Calculated properties

rev-vdW-DF2//r²SCAN+rVV10 gives the reaction MoOCl4 → MoOCl3* + Cl* at a full inhibitor layer of trimethoxy(propyl)silane (bound by Si(nPr)(OMe)3 → SiC5H13O2* + CH2O* + ½ H2; 2.0 per nm²), less one molecule per cell, on clean W(110) (1.48 nm² cell) (remark: not checked against measurements; other bonds change too; the reference layer relaxed to a lower form) a reaction energy (from the separated reactants to the adsorbed products) of -6.30 eV. r²SCAN+rVV10//rev-vdW-DF2 gives PH₃ on Rh(111) (remark: the same calculation in rev-vdW-DF2 missed its lab check on binding energies; the slab's lower magnetic state isn't used) a harmonic free energy of adsorption at 10 Pa (200 °C) of -0.80 eV, a harmonic free energy of adsorption at 10 Pa (300 °C) of -0.58 eV and a harmonic free energy of adsorption at 10 Pa (400 °C) of -0.36 eV. PBE0-D3(BJ) predicts that the gas-phase reaction SiHMe(OEt)2 + NH3 → SiMe(NH2)(OEt)2 + H2 (remark: not checked against measurements; the barrier from the reactants' complex may be much higher) has an activation enthalpy at 298 K (one step, from separated reactants) of 132.8 kJ/mol and an activation entropy at 298 K and 1 bar (one step, from separated reactants) of -164 J/(mol K). LAK on r²SCAN geometries gives an O atom (bonded to 2 In and 2 Zn; 3.03 Å from the defect) at an O vacancy (charge 0; the missing O was bonded to 3 In and 1 Zn; nearest metals In at 1.2 Å, Zn at 2.1 Å, In at 2.3 Å, In at 3.1 Å and In at 3.2 Å) in non-crystalline In-Zn oxide of metal composition In:Zn = 1:2 (remark: such values missed their lab check; a learned potential made the glass; the structure isn't a minimum in HSE06) a quadrupole coupling C_Q of ¹⁷O of 2.86 MHz. PBEsol predicts that Al-doped, O-deficient tetragonal HfO₂ (P42/nmc) with Al on 12.5% of cation sites and compensating vacancies on 3.12% of O sites (clamped to the polar phase's (111) plane at -2% biaxial strain, in its own lowest orientation, one quasi-random Hf28Al4O62 cell) (remark: not checked against measurements; the tetragonal cell is distorted, and is tetragonal only on average) has a shortest edge of the pseudocubic cell of 5.012 Å, a middle edge of the pseudocubic cell of 5.049 Å and a longest edge of the pseudocubic cell of 5.131 Å. ωB97X-D3(BJ) gives gaseous BCl3(OH2)⁻ (doublet, in loosely held pieces, anion of: aquatrichloroboron) a zero-point energy of 0.605 eV, a lowest harmonic wavenumber of 57 cm-1 and a highest harmonic wavenumber of 3899 cm-1. optB88-vdW//rev-vdW-DF2 gives the reaction CHCHC* → CHC* + CH* on Si/Ti-terminated C54-TiSi2(131) (axes a < b < c) (remark: not checked against measurements) a reaction energy (each species adsorbed separately) of 0.17 eV. PBE0-D3(BJ)//ωB97X-D3(BJ) predicts that the gas-phase ion-pair formation e⁻ + Ga(SiH3)3 → Ga(SiH3)2⁺ + SiH3⁻ + e⁻ (remark: not checked against measurements) has a thermochemical threshold energy at 0 K of 7.68 eV. harmonic transition-state theory on r²SCAN+rVV10//rev-vdW-DF2 predicts that the O-transfer step from adsorbed MoOCl₂ to the Mo(111) surface, MoOCl₂* → MoCl₂* + O* (remark: the same calculation in rev-vdW-DF2 missed its lab check on barriers) has a log10 of the forward rate constant in s⁻¹ (200 °C) of 5.0, a log10 of the forward rate constant in s⁻¹ (300 °C) of 6.5, a log10 of the forward rate constant in s⁻¹ (400 °C) of 7.5 and a log10 of the backward rate constant in s⁻¹ (300 °C, per site at unit coverages) of 6.5. B2GP-PLYP-D3(BJ)//ωB97X-D3(BJ) gives the gas-phase dissociative ionization e⁻ + TaO(OH)2 → Ta(OH)2⁺ + O + 2 e⁻ (remark: not checked against measurements; a ground state's spin is unsure) a thermochemical threshold energy at 0 K of 14.91 eV. CCSD(T)//PBE0-D3(BJ) predicts that the gas-phase reaction Ag(hfac)(CO) → Ag(hfac) + CO (hfac: hexafluoroacetylacetonato) (remark: not checked against measurements) has a bond dissociation enthalpy at 298 K of 95.7 kJ/mol. transition-state theory on r²SCAN+rVV10 gives the reaction O-H* + Hf(NMe2)4 → O-Hf(NMe2)3* + HNMe2 (Hf(NMe2)4 = tetrakis(dimethylamido)hafnium) at a full inhibitor layer of 1,3-dimethylimidazol-2-ylidene (bound by IMe + H* → C5H9N2*; 0.8 per nm²) on OH-terminated amorphous HfO₂ (6.7 OH nm⁻²) (1.19 nm² cell, gas at 10 Pa) (remark: not checked against measurements; one patch of a glass that a learned potential made; with estimated vibrations) a log10 of the reverse rate constant in s⁻¹ (250 °C) of 3.6, a Arrhenius activation energy of desorption of the gaseous product (250 °C) of 0.91 eV, a log10 of the prefactor of desorption of the gaseous product in s⁻¹ (250 °C) of 19.2, a log10 of the rate constant of desorption of the gaseous product in s⁻¹ (250 °C) of 10.4 and a log10 of the reaction probability per collision (250 °C) of 0.0. a mean-field microkinetic model on RPBE//rev-vdW-DF2 (worse than guessing on published processes) predicts that thermal atomic layer deposition of Ir on Ir(111) using IrCl(CO)₃, HI and H₂, pulsed in that order (doses: 10 Pa for 2 s then 100 Pa for 10 s then 100 Pa for 10 s, with 5 s purges) (remark: this model missed its lab check; the model has no sink for the precursor's carbon, so any that stays limits growth) has a lowest temperature of the ALD window (scanned from 50 to 400 °C) of 200 °C. r²SCAN+rVV10 predicts that a gain peak (mostly the O-H stretch of weakly hydrogen-bonded OH bonded to two Al) in the infrared difference spectrum (after less before, reacting groups only, field normal to the surface, 20 cm-1 line width) of the step O-H* + MoCl5 → O-MoCl4* + HCl on hydroxylated alpha-Al₂O₃ (0001) carrying 15.3 × 10¹⁴ bridging OH/cm² (1.4 nm² cell) (remark: not checked against measurements; the product may have lower forms) has an infrared intensity gained (per cell, as that of one line of the same height) of 230 km/mol. r2SCAN predicts that interstitial H next to interstitial O in beta-Ga2O3 (C2/m) (charge -1, C1 but nearly Cs symmetry, local vibrational mode: the 2nd highest of 5, a bend or wag of H across its bond to O) has a harmonic wavenumber of 1113 cm-1. HSE06 on r²SCAN geometries predicts that an In atom (bonded to 6 O; 3.40 Å from the defect) at an O vacancy holding two H (charge 0; as two H on metals; the missing O was bonded to 4 In; nearest metals In at 1.8 Å, In at 2.4 Å, In at 2.5 Å, In at 3.1 Å and In at 3.7 Å) in In₂O₃ in the amorphous state (remark: such values missed their lab check, which had only other elements; a learned potential made the glass; the sign means little, as η is near 1) has a quadrupole coupling C_Q of ¹¹⁵In of 94 MHz. PBEsol gives NbBe12 (I4/mmm) (r2SCAN structure) a mean Fermi velocity of 6.71 ×10⁵ m/s. DD-RSH-CAM predicts that Ge on Zn's site in zinc-blende ZnSe (F-43m) (remark: a further charge may be stable) has a highest stable charge of 2 e and a lowest stable charge of 0.00 e. RPBE predicts that a near-interface Si dangling bond with one Ge and two Si back-bonds under HfO₂/SiO₂ on Si-strained Si₀.₇₅Ge₀.₂₅(001) (0.4 Å into the Si0.75Ge0.25 from interface 1, the upper (001) face of Si0.75Ge0.25 against SiO2, total charge 0, reaction: Si-H → bare Si + H in a nearby bond) (remark: one path at one site in one model; the same calculation in HSE06 missed its lab check) has a forward barrier of 2.28 eV. LAK on r²SCAN geometries gives an O atom (bonded to 1 In, 1 Ga and 2 Zn at 1.86 to 2.22 Å) in low-density a-InGaZnO₄ model with ρ = 5.24 g·cm⁻³ (defect-free, quenched sample 2) (remark: such values missed their lab check; a learned potential made the glass) a quadrupole coupling C_Q of ¹⁷O of -3.46 MHz. r2SCAN gives the [111] asymmetric tilt GB, 56.4°, (5̄ 9 4̄)/(1̄8 7 11), in fcc Cu (remark: a lower structure may exist; may depend on the cell's size) a radius of the largest interstitial hole, to the nearest nucleus of 1.99 Å. RPBE//r²SCAN+rVV10 predicts that the etch step Cl2(g) → Cl (near the surface, with no covalent bond to it) + Cl (on a further Si), with none of the surface's bonds parted (the first reaction of Cl2 near the Si-Ge back bond of (*Ge)SiCl3; once the site has reacted with 2 Cl2; Ge in place of three of the site's Si neighbours) on Si(100)-(2×1), with one Cl on each dimer atom (1.18 nm² cell) (remark: not checked against measurements; includes the strain of a crowded layer) has an adsorption energy before reaction (negative if bound) of 0.11 eV. rev-vdW-DF2 predicts that N/Ti-terminated TiN(100) with adsorbed CCHCHC has a shortest bond from adsorbate C to surface N of 1.40 Å, a shortest bond from adsorbate C to surface Ti of 2.15 Å, a longest C-C bond length within the adsorbate of 1.49 Å and a C-H bond length within the adsorbate of 1.10 Å. HSE06 predicts that the Σ3 (111)[1-10] symmetric tilt grain boundary in diamond-cubic C (remark: from thin grains and few k-points, so it can be tenths of an eV off) has a computed band gap of 5.83 eV, a highest occupied level relative to the bulk valence band maximum of 0.06 eV and a lowest empty level relative to the bulk conduction band minimum of 0.53 eV.